Crystal  Case  Theory  Remark  Result
La impurity at the W site of the WSi2(110)/Si(001) heterointerface  1.12×10¹⁴ atoms/cm²  DFT-HSE06  another sort of site lies lower; an idealized interface; the same calculation in r2SCAN failed its lab check  n-type SBH 0.61 eV; φ_B,p 0.54 eV
monolayer PdSe2 on 1T-TaSe2  -  r2SCAN+rVV10 with HSE06 band edges  this method failed a lab check: a barrier's change between two contacts, against spectra  barrier height Φ_Bn 1.227 eV; barrier height Φ_Bp 1.018 eV
CdF2(111) with a Cd(0001) overlayer  -  r2SCAN+rVV10 with HSE06 band edges  -  barrier height Φ_Bn 0.23 eV
Zr3Au/CdZnTe2(110)  -  r2SCAN with HSE06 band edges  this method failed its lab check  barrier height Φ_Bn 0.53 eV; barrier height Φ_Bp 0.94 eV